First-principles data

Within r²SCAN, La2Rh2Pd4B [P4/mmm] is found to have a ΔE_f of -0.8 eV/atom. MgWPd6 [P4/mmm] was studied in r²SCAN, where its ΔE_f equals -0.3 eV/atom.